{"formula": "Hf2ZrTaN4", "sg": "Cmmm", "xc": "GGA-PBEsol", "theoretical band gap [eV]": 0.00}